DFT results

Task: estimate the vdW-DF-C09 result for SrAg2Se2 in P-3m1, No. 164 (remark: without LO-TO splitting).
Answer: highest-frequency Γ mode without LO–TO splitting 172 cm-1

Task: estimate the PBEsol result for LiBaAlSb2 in I-4m2, No. 119.
Answer: bulk modulus B_0 41 GPa

Task: estimate the rVV10 result for Bi3AsSe3Te3 in R3m.
Answer: atomic volume 31 A^3/atom

Q: What does r2SCAN+rVV10 give for SbSeCl in C2/m (+1% biaxial strain in the (100) plane)?
A: The calculated E_g is 1.0 eV.

Q: What does HSE06 give for Nb2ReZn in P4/mmm, No. 123?
A: The lowest zone-center optical phonon frequency (negative if imaginary) is 142.4 cm-1.

Task: estimate the PBEsol result for MnRu2As in Fm-3m, No. 225.
Answer: electronic DOS in a window of about ±0.2 eV centered on the Fermi energy 0.615 states/eV per atom, avg. Fermi velocity v_F 3.219 10⁵ m/s, near-E_F spin polarization 92.11 %, Voigt–Reuss–Hill shear modulus 101.6 GPa, VRH Young's modulus 267.7 GPa and elastic tensor component C11 363.6 GPa

Task: estimate the PBEsol result for SrZnSi2N4 in I-4, No. 82.
Answer: E_f -1.0 eV/atom

Q: What does rVV10 give for MnMoS4 in P2/m (remark: doubtful)?
A: The electronic DOS in a window of about ±0.4 eV centered on the Fermi energy is 0.517 states/eV per atom, the near-E_F spin polarization is -9.82 %, the Γ-point frequency of the computational cell's topmost phonon branch is 369.8 cm-1 and the maximum spin magnetic moment on a single atom is 2.244 μ_B.

Q: What does PBEsol give for La5YO9 in P3m1, No. 156 (remark: doubtful)?
A: The harmonic average of the effective mass of holes over crystal directions is 5.553 mₑ.

Task: estimate the PBEsol result for Ba2GeSiN4 in I-4.
Answer: static dielectric constant κ 20

Q: What does HSE06 give for VNi in P21/m, No. 11?
A: The electronic DOS in a window of about ±0.2 eV centered on the Fermi energy is 0.787 states/eV per atom and the avg. Fermi velocity v_F is 3.734 10⁵ m/s.

Task: estimate the r2SCAN result for NiVP2 in P63/mmc, No. 194.
Answer: E_f -0.7 eV/atom

Task: estimate the r2SCAN result for KRbLaYTe3S in Pm (remark: doubtful).
Answer: effective mass of electrons 0.55 mₑ

Task: estimate the HSEsol result for ordered W0.5Mo0.5Si0.5Ge1.5 in Cm, No. 8 (+0.5% strain applied along the [100] axis).
Answer: atomic volume 14 A^3/atom

Q: What does PBEsol give for KMgZnBO3Br2 in R3, No. 146?
A: The Γ-point frequency of the computational cell's topmost phonon branch is 1254 cm-1 and the mixing energy relative to KZn2BO3Br2 and KMg2BO3Br2 in the R32 structure is -2.076 meV/atom.

Task: estimate the SCAN result for ScAlTa2O8 in P2/m, No. 10 (remark: doubtful: it includes the strain energy of another functional's geometry).
Answer: E_f -3.3 eV/atom

Q: What does HSE06 give for Nb3V3C2N4 in P3m1, No. 156?
A: The atomic volume is 10 A^3/atom.

Task: estimate the MACE-MPA-0 (machine-learned potential) result for Hf4RhZn in P4/mmm, No. 123.
Answer: elastic tensor component C44 68.12 GPa, ν_VRH 0.338, v_L (polycrystal) 4.059 km/s, polycrystalline transverse sound velocity 2.008 km/s and Debye temperature from elastic constants 250.5 K

Q: What does HISS give for HfAg2Zn in Fm-3m, No. 225?
A: The bulk modulus B_0 is 121 GPa.

Q: What does HSE06 give for Pd2B in Pnnm, No. 58 ((100) biaxial strain, ε_∥ = -3.6%, ε_⊥ = 0)?
A: The lowest zone-center optical phonon frequency (negative if imaginary) is 119.8 cm-1.

Q: What does r2SCAN give for NiCoO2 in R-3m, No. 166 (+1.2% (0001) biaxial strain)?
A: The atomic volume is 10 A^3/atom.

Q: What does r2SCAN give for WVO4 in Imm2, No. 44 (remark: doubtful: the gap is so narrow that the bands may be crossed or inverted)?
A: The calculated E_g is 0.1 eV.

Q: What does HSE06 give for RbGeSbBr6 in P312, No. 149 (+2% strain along the [0001] axis, no transverse cell relaxation)?
A: The calculated E_g is 3.4 eV.

Task: estimate the PBEsol result for V in Pm-3n, No. 223.
Answer: ν_VRH 0.417, v_L (polycrystal) 6.158 km/s, polycrystalline transverse sound velocity 2.326 km/s and Debye temperature from elastic constants 332.3 K
Measurements on V (Im-3m) find a Poisson's ratio of 0.365 (isotropic), a longitudinal speed of sound of 6 km/s (polycrystal, 293 K), a transverse speed of sound of 2.77 km/s and a Debye temperature of 399.19 K (from elastic constants, zero-temperature value, extrapolated from 4 K).